Computed values

1. B20 NiSi (P2_13), Ir substituting for Si, 1 in 16: SCAN+rVV10 near-Fermi-level density of states (DOS, window half-width ≈ 0.4 eV) 0.329 states/eV per atom
2. ScVAu4 (P4/mmm): DFT (PBEsol) near-Fermi-level density of states (DOS, window half-width ≈ 0.4 eV) 0.553 states/eV per atom, spin polarization P close to the Fermi level 40.38 %, maximum local spin moment 1.526 μB
3. NbTmBa2O6 (Fm-3m): HSE06 hybrid DFT (remark: doubtful: the cells may be in different spin or electronic states, so their differences needn't come from the stated change) near-Fermi-level density of states (DOS, window half-width ≈ 0.4 eV) 0.418 states/eV per atom
4. TiNi2Al3 (P4/mmm), Ta substituting for Ti, 1 in 4: optB88-vdW near-Fermi-level density of states (DOS, window half-width ≈ 0.4 eV) 0.505 states/eV per atom
5. Sn2Hf6Ge (P-62m): r2SCAN meta-GGA near-Fermi-level density of states (DOS, window half-width ≈ 0.4 eV) 0.393 states/eV per atom
6. Sn4PtIrSr2 (Amm2): BEEF-vdW near-Fermi-level density of states (DOS, window half-width ≈ 0.4 eV) 0.429 states/eV per atom
7. Pd6FeHf (P4/mmm), neutral Fe on the Pd site (next to 4 Hf and 8 Pd), 32-atom cell: DFT-LDA near-Fermi-level density of states (DOS, window half-width ≈ 0.4 eV) 0.760 states/eV per atom, spin polarization P close to the Fermi level -46.80 %, total spin moment ms of the cell 20.04 μB, maximum local spin moment 3.323 μB
8. Al2Lu5YN2 (I4/mmm): DFT (PBEsol) near-Fermi-level density of states (DOS, window half-width ≈ 0.4 eV) 0.369 states/eV per atom, ΔE_mix vs. Pm-3m Y3AlN and Pm-3m Lu3AlN 2.206 meV/atom
9. AuNi5Te8 (I-4m2), Pt substituting for Ni (4-fold site), 1 in 10: MS1 near-Fermi-level density of states (DOS, window half-width ≈ 0.4 eV) 0.550 states/eV per atom
10. SnSi7C2 (Cm), neutral Si vacancy (site 4 of 7), 30-atom cell: HSE06 hybrid DFT (remark: doubtful: a missing or small moment may come from starting with too little spin, or none) near-Fermi-level density of states (DOS, window half-width ≈ 0.4 eV) 0.158 states/eV per atom
11. C14 Laves phase Co2Ta, Sn substituting for Co (site 2 of 2), 1 in 24: r2SCAN meta-GGA near-Fermi-level density of states (DOS, window half-width ≈ 0.4 eV) 1.149 states/eV per atom, spin polarization P close to the Fermi level -17.96 %, total spin moment ms of the cell 40.12 μB, maximum local spin moment 1.761 μB
12. GaCo2Cr (P4/mmm), neutral Co-site vacancy, 32-atom cell: HSE06 hybrid DFT near-Fermi-level density of states (DOS, window half-width ≈ 0.4 eV) 0.481 states/eV per atom